With harmonic transition-state theory on RPBE//rev-vdW-DF2, we obtain for the surface step cyclo[CH(SiH3)CHCHCHCH]* → cyclo[CH(SiH2)CHCHCHCH]* + H* on the Ru/Si-terminated CsCl-type RuSi(110) surface (remark: it probably has a faster way to split) a log10 k_fwd (s⁻¹) at 200 °C of 10.5, a log10 k_fwd (s⁻¹) at 300 °C of 11.0, a log10 k_fwd (s⁻¹) at 400 °C of 11.4, a log10(k_rev/s⁻¹) at 300 °C, per site at unit coverages of 10.4 and a common logarithm of the reaction probability per molecule striking the surface from the gas at 300 °C of -2.1.
Calculations on the gas-phase dissociation CF3SO3H⁻ (in loosely held pieces) → SO2(OH) + CF3⁻ (parent molecule: trifluoromethanesulfonic acid) with ωB97M-V//ωB97X-D3(BJ) (remark: not checked against measurements) yield a 0 K dissociation energy of 2.78 eV.
With HISS, we obtain for V_C-V_C in 4H-carborundum (hk configuration on C sites, total magnetic moment 0 μ_B for q = +2 and 1 μ_B for q = +1) a ΔQ in the one-dimensional configuration coordinate diagram (+2/+1) of 1.56 amu^½ Å and a maximum atomic displacement between charge states +2 and +1 of 0.19 Å.
Calculations on Ti(NH2)Br adsorbed on N/Ti-terminated TiN(100) with rev-vdW-DF2 (remark: this method missed its lab check) yield an E_form using solid Ti and HBr, NH3 and H2 gases as references of -2.92 eV.
Calculations on a shorted capacitor of polar (Pca21) ZrO2 (001) between C-ended TaC(111) electrodes (8 cation planes thick, rock-salt TaC strained to fit the film, abrupt single-domain model, polarization counted from cubic fluorite, at the interface that the polarization points away from) with r2SCAN+rVV10 (remark: not checked against measurements; an electrode reconstructed) yield an interlayer spacing between the last cation layer of the film and the first electrode layer of 2.18 Å, an intralayer buckling of the electrode's 1st layer of 0.41 Å, a net charge of the nearer electrode half by Bader partitioning, normalised to interface area of 2.35 e/nm², an average Bader charge of the film's outermost O atoms of -1.28 e and a maximum O–cation rumpling at the film's termination (positive for O outward) of 2.15 Å.
With r2SCAN + Boltzmann transport with a constant mean free path, we obtain for SrPdIn (Pnma) (r2SCAN structure, axes b < a < c) (remark: this method missed its lab check; the bands' parts of the mean Hall coefficient nearly cancel, so unequal scattering could change even its sign; so anisotropic that a polycrystal's value can lie far from the mean) a n_H(295 K) from the magnitude of the mean Hall coefficient of 9.48 ×10²² cm⁻³ and a ratio of Hall mobility to mean free path (in nm) at 295 K of 0.339 cm²/Vs.
Calculations on F on O's site next to N on O's site in HfZrO4 (Pc) (polar orthorhombic phase, Hf and Zr in alternate (001) planes, charge -2, on the O site with 2 Zr at 2.04 to 2.16 Å and 1 Hf at 2.13 Å and the O site with 2 Hf at 2.12 to 2.24 Å and 2 Zr at 2.15 to 2.26 Å, atom: F with 2 Zr at 2.23 to 2.28 Å, 1 Hf at 2.24 Å, 6 O at 2.49 to 2.83 Å and 1 N at 2.83 Å, part of the defect) with PBEsol ΔSCF on r2SCAN geometries (remark: such values missed their lab check, which had only other elements; less sure, as charge may have moved towards the hole) yield a F 1s core-level shift with respect to F_O in the +1 charge state of -0.59 eV.
Calculations on an O atom (neighbours Ga at 1.87 Å (which has 4 O), Zn at 1.92 Å (4 O), Zn at 2.05 Å (4 O), In at 2.27 Å (6 O); 3.22 Å from the defect) at interstitial H (charge -1; as H on metal; nearest metals Ga at 1.5 Å, In at 2.3 Å, Zn at 2.5 Å, Zn at 2.5 Å and Zn at 3.1 Å) in non-crystalline In–Ga–Zn oxide with [In]:[Ga]:[Zn] = 1:1:4 with r2SCAN ΔSCF (remark: not checked against measurements; a learned potential made the glass; usually not the lowest form at this charge; includes a lasting rearrangement of the glass; without the cell's charged background, about 0.2 eV higher per unit of positive charge) yield an O 1s BE shift vs. mean O BE of the defect-free film of 0.44 eV.